First-principles data

rev-vdW-DF2 run on reaction Al(N(CH₃)₂)Cl₂* → AlCl₂* + N(CH₃)₂* on Al/Ir-terminated IrAl(110) finished: transition-state Al–N bond length for the bond being broken = 2.56 Å, modulus of the imaginary harmonic frequency of the transition structure on a rigid slab = 97 cm-1, net adsorbate charge at the transition state from Bader analysis = 0.08 e, E_ZPE(TS) − E_ZPE(IS) = -0.05 eV
rev-vdW-DF2 run on the reaction Al(N(CH3)2)2(iPr-amd)* → Al(N(CH3)2)(iPr-amd)* + N(CH3)2* on Al/Ni-terminated NiAl(110), iPr-amd: N,N'-diisopropylacetamidinate finished: transition-state Al–N bond length for the bond being broken = 2.66 Å, modulus of the imaginary harmonic frequency of the transition structure on a rigid slab = 71 cm-1, net adsorbate charge at the transition state from Bader analysis = -0.39 e, E_ZPE(TS) − E_ZPE(IS) = -0.01 eV
rev-vdW-DF2 run on splitting of AlH(N(CH₃)₃)* into AlH* and N(CH₃)₃* on the Al/Sc termination of Al₃Sc(111) finished: transition-state Al–N bond length for the bond being broken = 3.19 Å, modulus of the imaginary harmonic frequency of the transition structure on a rigid slab = 75 cm-1, E_ZPE(TS) − E_ZPE(IS) = -0.07 eV
rev-vdW-DF2 run on reaction Al(CH3CH(CH2)CH3)(iPr-amd)* → Al(CH3CH(CH2)CH3)* + iPr-amd* on Al/Co-terminated CoAl(110), iPr-amd: N,N'-diisopropylacetamidinate finished: transition-state Al–N bond length for the bond being broken = 2.85 Å, modulus of the imaginary harmonic frequency of the transition structure on a rigid slab = 84 cm-1, net adsorbate charge at the transition state from Bader analysis = 0.13 e, E_ZPE(TS) − E_ZPE(IS) = -0.01 eV
rev-vdW-DF2 run on elementary step Al(N(CH₃)₂)Br₂* → AlBr₂* + N(CH₃)₂* over γ-TiAl(110) with Al termination finished: transition-state Al–N bond length for the bond being broken = 3.25 Å, modulus of the imaginary harmonic frequency of the transition structure on a rigid slab = 81 cm-1, net adsorbate charge at the transition state from Bader analysis = -1.51 e, E_ZPE(TS) − E_ZPE(IS) = -0.05 eV
rev-vdW-DF2 run on the reaction Al(N(CH3)2)(CH3)* → Al(CH3)* + N(CH3)2* on Mo(110) finished: transition-state Al–N bond length for the bond being broken = 2.74 Å, modulus of the imaginary harmonic frequency of the transition structure on a rigid slab = 122 cm-1, net adsorbate charge at the transition state from Bader analysis = 0.10 e, E_ZPE(TS) − E_ZPE(IS) = -0.02 eV
rev-vdW-DF2 run on the reaction Al(Me-amd)(CH3)* → Al(CH3)* + Me-amd* on Al-terminated θ-CuAl2(001), Me-amd: N,N'-dimethylacetamidinate finished: transition-state Al–N bond length for the bond being broken = 2.77 Å, modulus of the imaginary harmonic frequency of the transition structure on a rigid slab = 41 cm-1, net adsorbate charge at the transition state from Bader analysis = -0.85 e, E_ZPE(TS) − E_ZPE(IS) = 0.01 eV
rev-vdW-DF2 run on the reaction Al(Me-amd)(CH3)2* → Al(CH3)2* + Me-amd* on Ru(0001), Me-amd: N,N'-dimethylacetamidinate finished: transition-state Al–N bond length for the bond being broken = 2.63 Å, modulus of the imaginary harmonic frequency of the transition structure on a rigid slab = 136 cm-1, net adsorbate charge at the transition state from Bader analysis = 0.33 e, E_ZPE(TS) − E_ZPE(IS) = 0.01 eV
rev-vdW-DF2 run on the reaction Al(Me-amd)(CH3)* → Al(CH3)* + Me-amd* on Cu(111), Me-amd: N,N'-dimethylacetamidinate finished: transition-state Al–N bond length for the bond being broken = 2.96 Å, modulus of the imaginary harmonic frequency of the transition structure on a rigid slab = 53 cm-1, net adsorbate charge at the transition state from Bader analysis = 0.44 e, E_ZPE(TS) − E_ZPE(IS) = -0.01 eV
rev-vdW-DF2 run on reaction AlH(N(CH3)2)2* → AlH(N(CH3)2)* + N(CH3)2* on Al-terminated RuAl(100) finished: transition-state Al–N bond length for the bond being broken = 3.10 Å, modulus of the imaginary harmonic frequency of the transition structure on a rigid slab = 150 cm-1, net adsorbate charge at the transition state from Bader analysis = -0.52 e, E_ZPE(TS) − E_ZPE(IS) = -0.08 eV
rev-vdW-DF2 run on the reaction Al(Me-amd)(CH3)2* → Al(CH3)2* + Me-amd* on Ni(111), Me-amd: N,N'-dimethylacetamidinate finished: transition-state Al–N bond length for the bond being broken = 2.85 Å, modulus of the imaginary harmonic frequency of the transition structure on a rigid slab = 70 cm-1, net adsorbate charge at the transition state from Bader analysis = 0.15 e, E_ZPE(TS) − E_ZPE(IS) = -0.04 eV
rev-vdW-DF2 run on the reaction AlH2(N(CH3)3)* → AlH2* + N(CH3)3* on Al-terminated Al3Ta(110) finished: transition-state Al–N bond length for the bond being broken = 3.13 Å, modulus of the imaginary harmonic frequency of the transition structure on a rigid slab = 24 cm-1, net adsorbate charge at the transition state from Bader analysis = -0.33 e, E_ZPE(TS) − E_ZPE(IS) = -0.04 eV